Computed values

## FeCo4Cu3 (space group Pmmm)
r2SCAN results
magnetic moment: 1.29 μB/atom

## CuAl2-type FeGe2, +1.5% uniaxial deformation along [001]
LAK results
magnetic moment: 0.70 μB/atom

## Fe3Co3Ni (space group I4mm), under biaxial strain of -2.4% in the (110) plane
r2SCAN results
magnetic moment: 2.07 μB/atom

## AgNiF4 (space group P21/c), 90-degree spiral spin configuration
PBEsol results
magnetic moment: 0.00 μB/atom

## V3S2Te4 (space group P3m1), on the lattice of Nb3S2Te4
LDA results
magnetic moment: 0.21 μB/atom

## LiYbRhSb (space group F-43m)
r2SCAN results
magnetic moment: 0.12 μB/atom

## CoAu2Ni2 (space group I4mm)
HSE12 results
magnetic moment: 0.76 μB/atom

## ZrTa2CrC4 (space group R3m)
r2SCAN results
magnetic moment: 0.29 μB/atom